Relaxed structures from a DFT study of O on C's site next to Sn on C's site in C (Fd-3m)

They can include metastable forms and reference structures, such as a clean host or a free molecule. Learned potentials proposed many of the starting structures, and made any amorphous part.

A periodic cell (C254OSn, charge +1, net moment 1 μB), relaxed in r2SCAN:
256
Lattice="-7.1195 7.1195 7.1195 7.1195 -7.1195 7.1195 7.1195 7.1195 -7.1195" pbc="T T T"
C 7.116 5.342 -5.338
C 5.34 7.119 -5.34
C 4.452 6.23 -4.45
C 6.224 8.013 -4.45
C 6.227 4.45 -4.449
C 7.112 3.561 -3.556
C 5.338 5.338 -3.562
C 3.567 7.125 -3.562
C 7.108 7.128 -3.561
C 2.67 2.671 -2.669
C 4.449 4.443 -2.676
C 7.991 4.457 -2.66
C 2.681 6.237 -2.674
C 6.225 6.231 -2.672
C 4.452 8.01 -2.673
C 2.673 9.788 -2.671
C 9.728 2.694 -2.607
C 7.113 1.78 -1.778
C 1.788 3.566 -1.779
C 5.336 3.554 -1.784
C 3.563 5.329 -1.793
C 7.109 5.341 -1.777
C 5.338 7.114 -1.786
C 3.56 8.896 -1.785
C 1.782 10.673 -1.779
C 8.854 3.561 -1.731
C 2.666 0.891 -0.891
C 6.227 0.894 -0.895
C 13.337 0.894 -0.895
C 0.904 2.675 -0.875
C 4.447 2.666 -0.893
C 7.987 2.67 -0.868
C 2.673 4.446 -0.893
C 6.224 4.438 -0.893
C 0.891 6.238 -0.887
C 4.447 6.204 -0.913
C 8.006 6.23 -0.888
C 2.666 8.002 -0.904
C 6.23 8.005 -0.895
C 0.889 13.346 -0.89
C 3.558 0.004 -0.004
C 7.125 0.012 -0.007
C 1.783 1.78 0.005
C 5.337 1.779 -0.002
C 8.901 1.782 0.001
C 0 3.566 0.01
C 3.558 3.552 -0.003
C 7.107 3.552 0.01
C 1.775 5.33 -0.004
C 5.335 5.315 -0.015
C 8.893 5.343 0.012
C 3.558 7.074 -0.042
C 7.115 7.111 -0.002
C 1.752 8.895 -0.026
C 5.34 8.896 -0.015
C -0.001 10.673 0.004
C 4.428 7.943 0.834
C 2.669 -0.887 0.891
C 6.242 -0.863 0.88
C 9.795 -0.888 0.892
C 0.887 0.891 0.888
C 4.447 0.893 0.887
C 8.017 0.895 0.888
C 11.571 0.89 0.89
C -0.891 2.671 0.892
C 2.67 2.666 0.891
C 6.224 2.666 0.893
C 9.793 2.669 0.89
C 0.886 4.446 0.894
C 4.446 4.432 0.884
C 8.008 4.439 0.893
C -0.896 6.237 0.903
C 2.66 6.206 0.881
C 6.231 6.19 0.867
C 0.874 8.002 0.888
C -0.892 9.788 0.894
C 2.637 9.761 0.859
C 0.89 11.567 0.894
C 3.416 8.713 1.637
C 5.331 7.047 1.742
C 3.566 -1.766 1.788
C 10.683 -1.781 1.781
C 7.172 -1.717 1.774
C 1.775 0.004 1.78
C 5.342 0.013 1.776
C 8.917 0.018 1.78
C -0.003 1.779 1.779
C 3.558 1.779 1.779
C 7.122 1.781 1.779
C 10.685 1.783 1.78
C 5.336 3.548 1.78
C -1.783 3.558 1.782
C 1.775 3.552 1.78
C 8.903 3.554 1.781
C -0.014 5.329 1.784
C 3.549 5.312 1.771
C 7.124 5.315 1.777
C -1.783 7.125 1.789
C 1.737 7.074 1.779
C -0.006 8.896 1.782
C -1.782 10.675 1.785
C 1.775 10.674 1.79
C 6.307 -2.578 2.641
C 6.283 7.828 2.621
C 9.794 -2.666 2.671
C 2.627 -2.621 2.701
C 0.871 -0.871 2.673
C 4.45 -0.871 2.672
C 8.041 -0.854 2.666
C 2.666 0.893 2.669
C 6.232 0.896 2.669
C 9.8 0.899 2.668
C -2.668 2.669 2.67
C 0.886 2.666 2.668
C 4.447 2.664 2.669
C 8.013 2.666 2.67
C -0.898 4.443 2.67
C 2.663 4.432 2.668
C 6.231 4.431 2.669
C 9.797 4.44 2.672
C -2.672 6.23 2.673
C 0.865 6.204 2.669
C 4.439 6.18 2.661
C 8.037 6.189 2.669
C 2.612 7.943 2.65
C -0.895 8.01 2.674
C -2.671 9.789 2.673
C 0.882 9.788 2.673
C 7.155 -3.499 3.561
C 8.921 -1.756 3.558
C 1.743 -1.741 3.566
C 5.341 -1.743 3.563
C 3.554 0.013 3.564
C 7.127 0.015 3.559
C -1.781 1.781 3.558
C 1.776 1.779 3.558
C 5.338 1.781 3.559
C 8.904 1.782 3.559
C 3.558 3.548 3.558
C -3.556 3.556 3.559
C -0.006 3.554 3.558
C 7.122 3.55 3.561
C -1.783 5.338 3.56
C 1.763 5.315 3.557
C 5.338 5.309 3.56
C 8.914 5.319 3.561
C 3.52 7.047 3.553
C 7.163 7.047 3.551
C -3.562 7.119 3.561
C -0.008 7.114 3.559
C -1.783 8.9 3.56
C 1.763 8.896 3.562
C -3.559 10.678 3.558
O 5.438 8.402 3.659
C 3.382 -3.369 3.779
C 0.884 0.894 4.449
C 8.011 0.896 4.448
C -0.892 2.668 4.447
C 2.672 2.666 4.445
C 6.227 2.665 4.448
C -2.67 4.45 4.448
C 0.885 4.438 4.445
C -0.893 6.231 4.446
C -2.672 8.013 4.446
C -0.894 9.788 4.449
C 4.42 -2.578 4.529
C 8.043 -2.628 4.454
C 2.658 -0.863 4.463
C 6.234 -0.869 4.455
C 4.447 0.896 4.453
C 4.447 4.431 4.452
C 8.015 4.437 4.452
C 2.645 6.19 4.452
C 6.234 6.186 4.456
C 4.399 7.828 4.505
C 0.883 8.005 4.451
C 6.369 -4.232 4.591
C 7.119 -5.31 5.341
C 7.125 -1.758 5.347
C 1.771 0.012 5.346
C 5.337 0.015 5.348
C 8.9 0.002 5.333
C 0.001 1.78 5.334
C 3.557 1.781 5.343
C 7.114 1.781 5.335
C -1.778 3.561 5.334
C 1.789 3.552 5.329
C 5.339 3.55 5.343
C -3.559 5.342 5.338
C 0.002 5.341 5.331
C 3.555 5.315 5.345
C 7.125 5.319 5.346
C -1.783 7.128 5.33
C 1.776 7.111 5.336
C -3.562 8.898 5.338
C 3.569 8.901 5.336
C 5.34 -3.499 5.376
C 3.553 -1.717 5.394
C 5.329 7.047 5.384
C 4.46 -4.444 6.231
C 2.666 0.895 6.239
C 6.226 0.896 6.232
C -2.668 2.668 6.223
C 0.91 2.67 6.208
C 4.448 2.666 6.234
C 7.997 2.665 6.219
C -4.447 4.448 6.231
C 2.672 4.439 6.23
C 6.23 4.437 6.237
C -0.882 4.457 6.212
C -2.668 6.248 6.212
C 0.891 6.23 6.227
C 2.674 7.997 6.229
C 2.659 -2.657 6.252
C 6.233 -2.628 6.265
C 4.444 -0.854 6.262
C 4.447 6.189 6.259
C 5.339 -5.339 7.12
C 3.558 -3.555 7.124
C 5.336 -1.756 7.143
C 3.558 0.018 7.139
C 7.112 0.002 7.122
C 1.779 1.782 7.123
C 5.337 1.782 7.125
C -3.551 3.555 7.116
C 0.047 3.561 7.075
C 3.559 3.554 7.124
C -5.337 5.337 7.123
C 1.791 5.343 7.115
C 5.339 5.319 7.135
C -1.775 5.379 7.084
C 3.564 7.111 7.126
C 7.117 7.12 7.115
C -0.829 2.694 7.95
C 4.45 -2.666 8.015
C 2.67 -0.888 8.017
C 0.888 0.878 8.015
C 4.446 0.899 8.022
C 2.669 2.669 8.015
C 4.45 4.44 8.019
C -2.64 4.499 7.968
C 0.911 4.463 8
C 6.227 6.227 8.01
C -1.562 3.75 8.723
C 3.56 -1.781 8.904
C 1.785 -0.008 8.905
C -0.005 1.781 8.91
C 3.558 1.783 8.906
C 1.783 3.565 8.899
C 2.669 0.89 9.792
C 0.89 2.676 9.801
Sn -2.579 2.671 9.882
C 1.779 1.781 10.68
C 2.669 -0.893 11.569
C 0.883 0.894 11.559
C 1.774 0 12.458

A periodic cell (C254OSn), relaxed in r2SCAN:
256
Lattice="-7.1195 7.1195 7.1195 7.1195 -7.1195 7.1195 7.1195 7.1195 -7.1195" pbc="T T T"
C 7.118 5.341 -5.338
C 4.452 6.23 -4.45
C 6.223 8.013 -4.452
C 6.228 4.449 -4.448
C 7.116 3.561 -3.556
C 5.339 5.338 -3.561
C 3.57 7.127 -3.56
C 7.107 7.129 -3.562
C 4.448 4.444 -2.676
C 7.994 4.457 -2.662
C 2.685 6.243 -2.673
C 6.225 6.23 -2.671
C 4.455 8.011 -2.671
C 2.677 9.785 -2.667
C 9.738 2.698 -2.618
C 7.115 1.779 -1.78
C 5.336 3.55 -1.787
C 3.562 5.331 -1.791
C 7.11 5.339 -1.778
C 1.786 7.125 -1.78
C 5.338 7.114 -1.783
C 3.564 8.897 -1.779
C 1.788 10.669 -1.774
C 8.861 3.56 -1.736
C 4.444 2.664 -0.897
C 7.991 2.669 -0.872
C 2.668 4.445 -0.895
C 6.224 4.432 -0.899
C 0.893 6.242 -0.886
C 4.448 6.205 -0.908
C 8.006 6.229 -0.888
C 2.673 8.004 -0.894
C 6.229 8.005 -0.891
C 0.89 9.782 -0.889
C 7.125 0.014 -0.01
C 1.768 1.782 -0.011
C 5.335 1.778 -0.005
C 8.906 1.781 -0.004
C 3.554 3.548 -0.008
C 7.109 3.548 0.006
C 1.775 5.332 -0.003
C 5.336 5.305 -0.022
C 8.894 5.341 0.011
C -0.002 7.125 0.007
C 3.562 7.081 -0.028
C 7.113 7.107 -0.002
C 1.773 8.897 -0.005
C 0.004 10.669 0.009
C 2.669 -0.886 0.89
C 6.242 -0.858 0.876
C 9.796 -0.888 0.892
C 0.882 0.891 0.88
C 4.445 0.894 0.884
C 8.02 0.896 0.884
C 11.572 0.89 0.887
C 2.661 2.663 0.882
C 6.224 2.663 0.89
C 9.797 2.668 0.887
C 0.884 4.445 0.89
C 4.444 4.424 0.879
C 8.01 4.433 0.891
C -0.895 6.243 0.907
C 2.663 6.207 0.884
C 6.23 6.171 0.855
C 0.885 8.004 0.895
C 4.439 7.951 0.856
C -0.889 9.785 0.899
C 2.669 9.765 0.891
C 0.895 11.565 0.897
C 5.338 7.013 1.723
C 3.48 8.751 1.701
C 3.565 -1.764 1.787
C 10.683 -1.782 1.783
C 7.171 -1.708 1.77
C 1.772 0.005 1.776
C 5.341 0.016 1.774
C 8.919 0.02 1.779
C 12.459 -0.001 1.777
C -0.006 1.778 1.774
C 3.553 1.778 1.774
C 7.124 1.78 1.777
C 10.687 1.782 1.778
C 1.771 3.548 1.775
C 5.336 3.542 1.777
C 8.906 3.55 1.779
C -0.012 5.331 1.784
C 3.547 5.3 1.768
C 7.127 5.304 1.773
C -1.782 7.127 1.792
C 1.75 7.081 1.784
C -0.001 8.897 1.786
C -1.781 10.672 1.789
C 1.786 10.676 1.796
C 6.312 -2.563 2.631
C 6.274 7.766 2.62
C 9.793 -2.663 2.673
C 2.633 -2.62 2.7
C 0.87 -0.87 2.672
C 4.449 -0.866 2.671
C 8.043 -0.849 2.665
C 2.662 0.894 2.667
C 6.233 0.897 2.668
C 9.803 0.9 2.668
C -2.666 2.669 2.669
C 0.882 2.664 2.666
C 4.445 2.661 2.667
C 8.016 2.664 2.669
C -0.897 4.444 2.669
C 2.658 4.424 2.665
C 6.232 4.422 2.668
C 9.801 4.434 2.672
C -2.672 6.23 2.674
C 0.87 6.205 2.67
C 4.433 6.159 2.655
C 8.046 6.173 2.668
C -0.892 8.011 2.676
C 2.634 7.951 2.661
C -2.672 9.788 2.675
C 0.889 9.788 2.675
C 7.176 7.019 3.546
C 7.161 -3.468 3.575
C 1.744 -1.738 3.563
C 5.34 -1.732 3.562
C 8.925 -1.747 3.561
C 3.552 0.016 3.563
C 7.129 0.018 3.56
C -1.78 1.78 3.558
C 1.773 1.778 3.557
C 5.338 1.78 3.56
C 8.907 1.781 3.561
C 3.555 3.542 3.557
C 7.125 3.544 3.561
C -3.552 3.553 3.56
C -0.009 3.55 3.558
C -1.783 5.338 3.56
C 1.756 5.305 3.558
C 5.338 5.295 3.56
C 8.919 5.309 3.56
C 3.501 7.013 3.559
C -0.005 7.114 3.56
O 5.395 8.197 3.616
C -1.783 8.9 3.561
C 1.772 8.897 3.564
C 3.38 -3.363 3.76
C 9.783 -4.448 4.449
C 8.045 -2.617 4.448
C 0.881 0.895 4.45
C -0.894 2.667 4.448
C 2.669 2.663 4.446
C -2.67 4.449 4.45
C 0.88 4.432 4.445
C -0.893 6.23 4.446
C -2.674 8.013 4.445
C -0.893 9.787 4.447
C 6.269 -4.233 4.49
C 4.409 -2.563 4.533
C 2.654 -0.858 4.463
C 6.234 -0.864 4.456
C 4.447 0.897 4.454
C 8.015 0.897 4.451
C 6.23 2.662 4.452
C 4.446 4.422 4.453
C 8.02 4.429 4.454
C 2.634 6.171 4.452
C 6.24 6.165 4.461
C 4.398 7.766 4.496
C 0.887 8.005 4.451
C 8.898 -3.55 5.334
C 7.127 -1.75 5.349
C 1.769 0.014 5.346
C -0.001 1.779 5.337
C 3.555 1.78 5.345
C 7.121 1.781 5.342
C 1.785 3.548 5.331
C 5.34 3.544 5.346
C -1.778 3.561 5.337
C -3.559 5.341 5.339
C 0 5.339 5.332
C 3.551 5.304 5.348
C 7.127 5.307 5.349
C -1.783 7.129 5.328
C 1.777 7.107 5.335
C -3.567 8.898 5.335
C 3.582 8.898 5.323
C 5.354 -3.468 5.383
C 3.548 -1.708 5.393
C 5.338 0.018 5.35
C 5.324 7.019 5.397
C 4.468 -4.434 6.223
C 7.995 -4.446 6.217
C 2.663 0.896 6.242
C 6.23 0.897 6.236
C -2.666 2.668 6.23
C 0.906 2.669 6.213
C 4.448 2.664 6.237
C -4.444 4.445 6.236
C 2.669 4.433 6.232
C 6.233 4.429 6.242
C -0.884 4.457 6.216
C -2.669 6.25 6.211
C 0.891 6.229 6.227
C 8.007 6.223 6.228
C -4.461 8.011 6.223
C -0.891 8.014 6.222
C 2.682 7.996 6.222
C 6.207 8.01 6.21
C 2.661 -2.655 6.25
C 6.226 -2.617 6.266
C 4.444 -0.849 6.264
C 4.446 6.173 6.268
C 5.338 -5.338 7.112
C 3.561 -3.554 7.12
C 7.112 -3.55 7.12
C 5.339 -1.747 7.147
C 3.558 0.02 7.14
C -1.777 1.777 7.113
C 1.775 1.781 7.128
C 5.339 1.781 7.129
C -3.545 3.557 7.127
C 0.042 3.56 7.082
C 3.557 3.55 7.128
C -5.337 5.336 7.124
C 1.79 5.341 7.116
C 5.339 5.309 7.141
C -1.778 5.382 7.085
C -3.565 7.125 7.113
C 3.565 7.107 7.125
C 7.113 7.12 7.108
C 6.227 -4.448 8.005
C 4.452 -2.663 8.014
C 2.67 -0.888 8.017
C 0.881 0.877 8.023
C 4.446 0.9 8.025
C -0.84 2.698 7.959
C 2.665 2.668 8.019
C 4.45 4.434 8.023
C -2.641 4.5 7.974
C 0.909 4.465 8.002
C 6.227 6.225 8.008
C -1.581 3.757 8.721
C 5.337 -3.561 8.899
C 3.561 -1.782 8.904
C 1.784 -0.012 8.906
C -0.018 1.779 8.923
C 3.556 1.782 8.909
C 1.779 3.565 8.902
C 2.665 0.89 9.793
C 0.882 2.685 9.809
Sn -2.425 2.676 10.036
C 3.556 -0.001 10.681
C 1.771 1.782 10.679
C 3.558 3.558 10.678
C 0.869 0.89 11.548
C 2.667 -0.895 11.568
C -0.045 1.817 12.415
C 1.767 0 12.454

A periodic cell (C254OSn, charge -1, net moment 1 μB), relaxed in r2SCAN:
256
Lattice="-7.1195 7.1195 7.1195 7.1195 -7.1195 7.1195 7.1195 7.1195 -7.1195" pbc="T T T"
C 5.339 7.125 -5.338
C 9.774 4.459 -4.458
C 4.447 6.23 -4.446
C 6.201 8.028 -4.382
C 4.449 9.784 -4.444
C 7.834 6.092 -4.305
C 3.555 7.121 -3.555
C 5.322 5.333 -3.549
C 8.869 5.321 -3.535
C 7.051 7.089 -3.48
C 5.309 8.896 -3.52
C 9.785 2.672 -2.671
C 4.442 4.448 -2.667
C 8.007 4.428 -2.644
C 6.187 6.226 -2.615
C 4.428 8.011 -2.645
C 7.122 1.779 -1.78
C 8.896 3.549 -1.769
C 5.345 3.562 -1.781
C 3.557 5.347 -1.778
C 7.112 5.333 -1.759
C 3.547 8.895 -1.771
C 5.313 7.119 -1.749
C 9.787 0.891 -0.892
C 0.928 2.696 -0.916
C 4.466 2.678 -0.896
C 8.012 2.664 -0.885
C 6.232 4.449 -0.881
C 2.676 4.466 -0.895
C 0.889 6.227 -0.889
C 4.439 6.236 -0.875
C 2.661 8.009 -0.884
C 6.224 8.012 -0.877
C 4.445 9.788 -0.886
C 2.663 11.537 -0.925
C 2.01 1.975 -0.167
C 1.778 12.416 -0.058
C 7.121 0.005 0.003
C 12.468 1.745 -0.006
C 5.349 1.785 -0.003
C 8.9 1.777 0.001
C 0.025 3.536 0.012
C 3.598 3.602 0.002
C 7.124 3.557 0.002
C 1.78 5.341 0.001
C 5.347 5.353 0.006
C 0.002 7.116 0.003
C 3.55 7.121 0.008
C 1.774 8.897 0
C 5.336 8.901 0.005
C 3.556 10.673 -0.006
O 0.589 0.798 0.174
C 6.23 -0.887 0.89
C 9.785 -0.887 0.893
C 4.465 0.898 0.892
C 8.011 0.89 0.89
C 11.569 0.883 0.889
C -0.847 2.63 0.925
C 2.721 2.72 0.895
C 6.239 2.673 0.889
C 9.794 2.666 0.888
C 0.896 4.447 0.897
C 8.015 4.448 0.888
C 4.473 4.476 0.89
C -0.887 6.224 0.89
C 2.664 6.233 0.891
C 6.235 6.237 0.89
C 0.887 8.007 0.889
C 4.444 8.012 0.891
C 2.664 9.789 0.887
C 0.881 11.557 0.885
Sn 1.534 0.321 1.677
C 7.117 -1.776 1.781
C 10.675 -1.779 1.78
C 5.342 0.005 1.78
C 8.899 0.002 1.78
C 7.124 1.776 1.776
C 10.681 1.776 1.779
C 3.634 1.852 1.815
C -1.772 3.549 1.78
C 1.783 3.576 1.799
C 5.369 3.586 1.779
C 8.904 3.555 1.775
C 0.002 5.338 1.782
C 3.56 5.349 1.778
C 7.129 5.344 1.775
C -1.777 7.115 1.778
C 1.773 7.121 1.776
C 5.337 7.123 1.776
C 0 8.896 1.777
C 3.552 8.902 1.776
C 1.772 10.678 1.776
C -0.058 12.409 1.795
C -0.038 1.86 1.986
C 6.225 -2.666 2.667
C 9.787 -2.667 2.667
C 4.441 -0.875 2.663
C 8.009 -0.886 2.667
C 6.235 0.891 2.672
C 9.789 0.887 2.668
C 4.502 2.719 2.675
C 8.012 2.659 2.658
C -0.886 4.453 2.679
C 2.673 4.462 2.679
C 6.244 4.456 2.657
C 0.889 6.232 2.668
C 4.442 6.233 2.659
C -0.885 8.007 2.663
C 2.656 8.01 2.658
C 6.225 8.011 2.662
C 0.885 9.787 2.669
C 4.443 9.794 2.663
C -0.93 11.533 2.668
C 2.843 1.094 2.847
C 0.881 2.727 2.755
C 7.126 3.544 3.538
C 5.335 5.337 3.539
C 8.901 5.332 3.545
C 3.537 7.124 3.537
C 7.114 7.114 3.545
C -1.773 8.895 3.547
C 5.329 8.901 3.547
C 3.552 -3.553 3.555
C 5.333 -1.775 3.557
C 8.897 -1.772 3.552
C 3.589 0.033 3.594
C 7.12 -0.001 3.561
C 5.358 1.787 3.568
C 8.901 1.771 3.553
C 0.005 3.603 3.611
C 3.57 3.582 3.574
C 10.679 3.555 3.555
C -1.777 5.34 3.557
C 1.776 5.35 3.567
C 0.004 7.12 3.554
C 1.776 8.9 3.557
C -0.008 10.668 3.563
C 1.82 1.862 3.654
C 4.447 -2.668 4.448
C 8.011 -2.657 4.434
C 9.786 -0.887 4.449
C 8.01 0.886 4.449
C 6.238 2.665 4.448
C 9.786 2.657 4.44
C -2.669 4.447 4.444
C 8.006 4.416 4.41
C -0.88 6.234 4.443
C 2.66 6.235 4.446
C 6.21 6.212 4.409
C -2.65 8.009 4.425
C 0.89 8.011 4.448
C 4.411 8.005 4.408
C -0.889 9.785 4.448
C 2.662 -0.879 4.453
C 6.229 -0.891 4.453
C 0.891 0.895 4.483
C 4.48 0.891 4.484
C -0.896 2.679 4.473
C 2.678 2.72 4.515
C 0.887 4.48 4.483
C 4.45 4.457 4.45
C 5.343 -3.566 5.34
C 8.901 -3.532 5.309
C 3.558 -1.778 5.338
C 7.12 -1.784 5.339
C 8.896 -0.002 5.341
C 7.123 1.775 5.341
C 8.899 3.536 5.314
C -1.783 3.563 5.349
C 5.335 3.55 5.337
C -3.557 5.335 5.324
C 3.545 5.339 5.339
C 7.106 5.278 5.27
C -1.761 7.119 5.319
C 1.777 7.124 5.34
C 5.265 7.103 5.262
C -3.525 8.899 5.3
C 3.554 8.898 5.332
C 1.78 0.003 5.354
C 5.355 0.001 5.357
C -0.004 1.786 5.358
C 3.57 1.789 5.367
C 1.78 3.59 5.377
C 0.003 5.357 5.354
C 7.969 6.132 6.126
C 6.116 7.948 6.113
C 4.458 -4.459 6.231
C 2.673 -2.674 6.231
C 6.239 -2.686 6.236
C 0.89 -0.891 6.239
C 4.455 -0.895 6.233
C 2.673 0.89 6.242
C 6.237 0.885 6.238
C 0.888 2.677 6.245
C 4.451 2.667 6.241
C 8.008 2.662 6.224
C 6.218 4.427 6.213
C -0.889 4.455 6.236
C 2.661 4.461 6.248
C -2.639 6.234 6.197
C 0.888 6.24 6.239
C 4.42 6.219 6.211
C -4.4 8.027 6.186
C -0.884 8.011 6.226
C 6.949 6.955 6.878
C 3.567 -3.566 7.119
C 1.784 -1.783 7.121
C 5.345 -1.79 7.121
C 0.002 0.004 7.125
C 3.563 -0.004 7.124
C 1.778 1.78 7.128
C 5.342 1.775 7.125
C -0.002 3.563 7.127
C 3.55 3.556 7.127
C 7.113 3.55 7.114
C -1.774 5.342 7.115
C 1.777 5.349 7.131
C 5.305 5.312 7.107
C -3.519 7.107 7.069
C 3.553 7.117 7.117
C -4.366 6.141 7.86
C 4.456 -2.678 8.012
C 2.674 -0.894 8.01
C 0.891 0.89 8.012
C 4.451 0.885 8.011
C -0.891 2.67 8.013
C 2.665 2.666 8.013
C 6.225 2.662 8.009
C -2.662 4.441 8.008
C 4.431 4.435 8.007
C 0.887 4.454 8.014
C 6.184 6.19 7.986
C 3.564 -1.785 8.896
C 1.782 -0.002 8.897
C -0.001 1.78 8.898
C 3.555 1.772 8.899
C 5.317 3.538 8.899
C -1.779 3.558 8.895
C 1.777 3.561 8.9
C -3.561 5.338 8.871
C 2.673 -2.675 9.783
C 0.893 -0.891 9.78
C 4.452 -0.893 9.785
C 2.669 0.886 9.784
C 0.887 2.671 9.787
C 4.441 2.658 9.783
C 3.563 -0.003 10.669
C 1.778 1.778 10.672
C -0.003 3.564 10.673
C 3.557 3.559 10.672
C 2.671 -0.893 11.556
C 0.884 0.884 11.555
C -0.891 2.668 11.56
C 2.674 2.674 11.552
C 1.769 -0.009 12.438
C -0.009 1.763 12.438
